We ran r2SCAN+rVV10 on CuGaOS (P2_1/c, monoclinic) and found that its calculated energy band gap is 0.54 eV.
We ran r²SCAN on a substitutional Au impurity (Au_{Al}) in hcp aluminum (sublattice concentration 1/36) (remark: doubtful) and found that its density of electronic states g(E) within roughly 0.4 eV on either side of the Fermi level is 0.356 states/eV per atom.
When Si substituting for Ge in Sr2NiGe (R3m) (1 in 7) is calculated with r²SCAN, the ΔE_sub is 0.14 eV.
When the (110) face of In2GaSb3 (C2/m, monoclinic) (8.6 Å thick film) is calculated with v2-sregTM, the electron work function is 4.46 eV.
We ran r2SCAN+SOC on the (110) face of Zr2NbRh (P4/mmm, tetragonal) (7.0 Å thick film) and found that its density of electronic states g(E) within roughly 0.2 eV on either side of the Fermi level is 1.545 states/eV per atom.
When Co-site Fe (Fe_{Co}) (next to 4 Co and 8 Ni) in WCo3Ni4 (I4/mmm, tetragonal) (sublattice concentration 1/12) is calculated with r2SCAN+rVV10 (remark: doubtful: it includes the strain energy of another functional's geometry), the ΔE_sub is -0.32 eV.
In experiments on undoped YCuO2 (phase not stated), the optical gap is 3.5 eV. When Y-site Re (Re_{Y}) in 2H-YCuO2 (sublattice concentration 1/8) is calculated with HSE12 (remark: doubtful), the calculated width of the largest electronic gap close to E_F is 1.692 eV.
When FeNi2 (I4/mmm, tetragonal) is calculated with WC (remark: doubtful: it includes the strain energy of another functional's geometry), the formation energy is -0.05 eV/atom.
When an isolated sheet of Hf3Zr2SSe9 (Cm, monoclinic) (1-layer slab) is calculated with HSE12, the calculated energy band gap is 1.53 eV.
When the neutral Au vacancy (V_{Au}) in Mg4RhAu2Ag (R-3m, rhombohedral) (supercell size: 32 atoms, reference: pure elements) is calculated with BEEF-vdW (remark: doubtful: it includes the strain energy of another functional's geometry), the energy of formation is 1.53 eV.
When TaCo2 (Fd-3m, cubic) is calculated with optB88-vdW, the density of electronic states g(E) within roughly 0.4 eV on either side of the Fermi level is 1.400 states/eV per atom, the spin polarisation near the Fermi level is -8.55 % and the highest spin magnetic moment among all atomic sites is 0.277 Bohr magnetons.
When CdSrCa3O5 (Cm, monoclinic) is calculated with SevenNet-l3i5 (machine-learned potential), the VRH shear modulus G is 56.49 GPa, the aggregate Young's modulus Y (VRH) is 142.1 GPa, the maximum phonon frequency at Γ (simulation cell) is 442.7 cm^-1, the energy relative to the composition-weighted average of CdSr4O5 and CdCa4O5 in their C2/m forms is 14.08 meV atom⁻¹, the polycrystalline Poisson's ratio ν (Hill average) is 0.258 and the aggregate compressional wave velocity V_P is 6.197 km s⁻¹.
We ran GGA-PBEsol on Bi-site Sn (Sn_{Bi}) in a sheet of SiBiTe3 (Sn doping level: 16.7%) and found that its calculated width of the largest electronic gap close to E_F is 0.820 eV and its calculated ε(lowest unoccupied) − ε(highest occupied) is 0.000 eV.
When O-site Se (Se_{O}) (site 2 of 4) in carlfriesite (CaTe3O8) (sublattice concentration 1/16) is calculated with GGA-PBEsol, the ΔE_sub is 3.45 eV.
When the (10-11) face of diyttrium carbide electride (R-3m, rhombohedral) (6.1 Å thick film) is calculated with WC, the density of electronic states g(E) within roughly 0.2 eV on either side of the Fermi level is 1.454 states/eV per atom.
When stannite-type Cu2HgSnTe4 is calculated with HISS, the calculated width of the largest electronic gap close to E_F is 0.647 eV and the calculated ε(lowest unoccupied) − ε(highest occupied) is 0.647 eV.
We ran HSE on the (010) face of Zr2CoS4 (Cm, monoclinic) (3.6 Å thick film) and found that its highest spin magnetic moment among all atomic sites is 1.698 Bohr magnetons.
We ran r²SCAN on LiAg4Cu (Amm2, orthorhombic) and found that its calculated energy band gap is 0.00 eV.
We ran GGA-PBEsol on a (001) slab of AuIn (about 13 Å thick, with tin in place of the outermost indium) and found that its electron work function is 4.48 eV.
When Al-site Si (Si_{Al}) (site 6 of 6) in CoCu3Al6 (P3m1, trigonal) (sublattice concentration 1/18) is calculated with GGA-PBEsol, the density of electronic states g(E) within roughly 0.4 eV on either side of the Fermi level is 0.237 states/eV per atom.
When Ge substituting for Ga in AgGaSTe (I212121) (12.5% Ge) is calculated with r²SCAN, the lattice parameter a is 5.899 Å, the b-axis lattice constant is 6.276 Å, the c lattice constant is 11.22 Å, the average bond length at the dopant site (4 nearest neighbors) is 2.569 Å and the relative change in volume per atom is 0.989 %.
When N-site P (P_{N}) in ZrTiN (Pmmn, orthorhombic) (sublattice concentration 1/8) is calculated with MS-B86bl, the density of electronic states g(E) within roughly 0.4 eV on either side of the Fermi level is 0.657 states/eV per atom.
When Sn2Ge3 (Cm, monoclinic) is calculated with GGA-PBEsol, the lattice parameter a is 7.355 Å, the b-axis lattice constant is 21.39 Å and the c lattice constant is 4.247 Å.
When the (100) surface of GaAlSb2 (Pca21) (15.0 Å film) is calculated with GGA-PBEsol, the EA is 4.29 eV.